Calculated properties

Compound, Space group, System, Functional, Result
MnNi7, Fm-3m, "-2.25% biaxial strain in the (001) plane, other dimensions held", PBEsol+DMFT, largest paramagnetic-state d-shell local moment at long times 3.456 Bohr magnetons; maximum equal-time d-shell moment 3.630 Bohr magnetons
CrSbF6, R-3, +3% shear strain between [1-100] and [0001], PBEsol+DMFT, largest paramagnetic-state d-shell local moment at long times 2.943 Bohr magnetons; maximum equal-time d-shell moment 3.033 Bohr magnetons
BaAuIn2Si, I4mm, -, PET-OMat-S (machine-learned potential), lowest optical-branch frequency at the BZ center (negative for an imaginary mode) 62.22 1/cm
TaW2Nb2, I4/mmm, -, HSE06, calculated band gap 0.00 eV